formula; theory; result
H|Si1Ge1|H at −1% strain with 6×10¹² electrons per cm²; our DFT code (LDA, rigid bands); "Stark shift of the gap -56 meV; gate voltage 1.42 V; capacitance-equivalent thickness 1.75 nm"
CH3|Si4|Cl with 5.5×10¹² electrons per cm²; VASP (PBE, rigid bands); Stark shift of the gap -73 meV